Computed values

formula, space group, theory, average electron effective mass [m₀]
Sn₂GeSi₃C₆, P6̄2m, rVV10, 0.42